DFT results

With DFT-HSE06, we obtain for Rh5Ni [P4/mmm] (+1% uniaxial strain along [001]) (remark: without LO-TO splitting) a highest zone-center phonon of 269 cm-1.
With DFT-r2SCAN, we obtain for CoCr2SnO6 [R3] (remark: without LO-TO splitting) a highest zone-center phonon of 649 cm-1.
With vdW-DF3-opt1, we obtain for YInI4 [C2/m] (remark: without LO-TO splitting) a highest zone-center phonon of 175 cm-1.
With DFT-HSE06, we obtain for ZrTaSi2 [P21/m] (remark: without LO-TO splitting) a highest zone-center phonon of 431 cm-1.